Computed values

* CsKBi2O4 (C2): r2SCAN mass density 6.069 g/cm³, avg. NN distance r_NN 2.273 Å, a-axis length 8.119 Å, lattice parameter c 5.965 Å, β (conventional cell) 124.0 deg, mean bond length at the K site for 6-fold coordination 3.011 Å